rev-vdW-DF2 predicts that the reaction CCCHO* → CHCC* + O* on Ir(100) (remark: not checked against measurements) has a Δ_rE for separately adsorbed species of 0.39 eV.